DFT results

1. RuPbGeTaO6 in F-43m: PET-OMat-S (machine-learned potential) (remark: without LO-TO splitting) highest optical phonon frequency at Γ 787 cm-1
2. hexagonal tungsten carbide, -1.5% biaxial strain in the (0001) plane: GGA-PBE lattice constant a 2.881 Å, length of lattice vector c 2.865 Å, crystal density 15.79 g/cm^3, mean distance to the closest neighbouring atom 2.195 Å, minimum first-shell coordination distance d_min of C 2.195 Å, d_max from C to its first coordination shell 2.195 Å [measured: unstrained WC (P-6m2): a = 2.906, c = 2.836 Å (298 K, grains in Co-bonded hard alloy, nitrided, X-ray diffraction); unstrained WC (simple hexagonal, P-6m2): density 15.7 g/cm³]
3. ordered Hf0.5Ti0.5O2 in P-4m2: SevenNet-l3i5 (machine-learned potential) average volume per atom 10.7 Å3/atom
4. Ni11CdO16 in P-4m2: PBE+U lattice constant a 5.877 Å, length of lattice vector c 8.464 Å
5. ordered AlP0.5As0.5 in Cm: PET-OMAD-S (machine-learned potential) VRH shear modulus G 38.66 GPa, isotropic Young's modulus in the Voigt–Reuss–Hill (VRH) scheme 99.10 GPa, Poisson's ratio νH in the Hill approximation 0.282, Vickers hardness predicted by an empirical model 5.837 GPa, polycrystalline longitudinal sound velocity 6.439 km/s, vt (polycrystal) 3.549 km/s
6. PbSnAsBi in R3m: PET-MAD-S 1.6 (machine-learned potential) C11 35.65 GPa, C12 48.72 GPa, C13 21.20 GPa, C33 28.99 GPa, C44 7.22 GPa
7. In2TeSe in Cm, -1.2% biaxial strain in the (001) plane: PBE+D3(BJ) average volume per atom 31.9 Å3/atom
8. Mg2PdZn in P4/mmm, -0.5% uniaxial strain along [001]: revTPSS calculated energy gap 0.00 eV
9. Hf3S4Se2 in P-3m1, P-3m1 order with 33% unlike pairs: PBE+D3(BJ) ΔE relative to the P-3m1 ordered structure (17% unlike pairs) -3.513 meV per atom
10. Pb2ZnSSe2 in I-4m2: r²SCAN average volume per atom 31.8 Å3/atom
11. ordered Ba0.25Ca0.75O in C2/m, -2.25% biaxial strain in the (010) plane: GGA-PBEsol average volume per atom 15.0 Å3/atom
12. MgSnGe2Sb4 in Cm, +3% uniaxial strain along [010], other dimensions held: DFT-LDA N(E) within ~0.2 eV of EF 0.409 states/eV per atom, uniaxial normal stress (compression negative) 2.750 GPa
13. AlP2 in P6/mmm: GGA-PBEsol (remark: doubtful) N(E) within ~0.2 eV of EF 0.414 states/eV per atom
14. Ga3Al2N4As in R3m: DFT-LDA (remark: doubtful) N(E) within ~0.2 eV of EF 0.109 states/eV per atom
15. Na2LiF3 in P-3m1, -1% biaxial strain in the (0001) plane: GGA-PBE calculated direct gap Eg,dir 6.659 eV
16. LaRhAs in I4_1md, +1.5% uniaxial strain along [110]: r²SCAN strain averaged over the two transverse directions -0.479 %
17. ordered Ge1.5Si1.5N4 in Pm, +3% uniaxial strain along [100], other dimensions held: HSE06@PBE calculated energy gap 4.22 eV
18. Cd3MnTe4 in Pmm2, +3% biaxial strain in the (001) plane: B3LYP largest single-site spin moment (m_max) 4.443 Bohr magnetons
19. ordered MoS0.25Se1.75 in P3m1, +0.8% biaxial strain in the (0001) plane: PBE+D3(BJ) average volume per atom 19.7 Å3/atom
20. Ga2SeS in P63mc, +0.75% biaxial strain in the (0001) plane: r²SCAN calculated direct gap Eg,dir 1.506 eV
21. HfTiVN3 in P3m1, +1.6% biaxial strain in the (10-10) plane, other dimensions held: WC N(E) within ~0.2 eV of EF 0.516 states/eV per atom
22. tungsten mononitride in P6_3mc, on the lattice of NbN: HSE06+SOC calculated energy gap 0.00 eV
23. Y2TaNbO8 in P2: MACE-MPA-0 (machine-learned potential) B0 138 GPa
24. ScN in Fm-3m: GGA-PBE DOS at the Fermi level 0.021 states/eV per atom
25. SnSi2Ge3 in P3m1, +2% biaxial strain in the (0001) plane: GGA-PBEsol perpendicular strain ε⊥ along the (0001) normal -0.802 %
26. Ni2SnBi in P-6m2: GGA-PBE (remark: doubtful: it includes the strain energy of another functional's geometry) E_form -0.10 eV per atom
27. ZrN in P63/mmc, on the lattice of TaN: r²SCAN B0 409 GPa [measured: unstrained ZrN (cubic rocksalt, Fm-3m): bulk modulus 249 GPa]
28. ordered Hf0.4Zr0.6O2 in R-3m, at 2 GPa: TPSS average volume per atom 10.9 Å3/atom
29. MgIr6Ga6 in P6/mmm, at 4 GPa: MACE-MPA-0 (machine-learned potential) average volume per atom 15.8 Å3/atom
30. Zr3Si3Sb8 in P-6: PET-OMAD-S (machine-learned potential) lowest optical phonon frequency at Γ (imaginary shown as negative) -48.24 cm-1
31. zinc-blende Si0.5Ge0.5 in F-43m: GFN1-xTB (tight binding) VRH shear modulus G 38.81 GPa, isotropic Young's modulus in the Voigt–Reuss–Hill (VRH) scheme 99.54 GPa, C11 114.0 GPa, C12 57.42 GPa, C44 47.96 GPa, Poisson's ratio νH in the Hill approximation 0.282
32. Li2SrMgP2O8 in P-3: SevenNet-0 (machine-learned potential) (remark: without LO-TO splitting) highest optical phonon frequency at Γ 1052 cm-1